{"compound": "CoSi2 on Si, type B, 1/3 Al in plane 2, doped to 3 × 10²⁰ cm⁻³", "method": "PBE", "n-type barrier height φBn [eV]": 0.532, "W_sep [J/m2]": 2.92, "depth of the Fermi level in the slab's own bands [eV]": 0.00, "decimal logarithm of the specific contact resistivity ρc on the p-doped semiconductor [Ω cm²]": -9.12}
{"compound": "Pt-first type-B NiSi2 contact to 2 × 10²⁰ cm⁻³ doped Si", "method": "LDA", "n-type barrier height φBn [eV]": 0.349, "W_sep [J/m2]": 2.39, "depth of the Fermi level in the slab's own bands [eV]": 0.00, "log10 of the n-type specific contact resistivity [Ω cm²]": -8.82, "decimal logarithm of the specific contact resistivity ρc on the p-doped semiconductor [Ω cm²]": -8.88}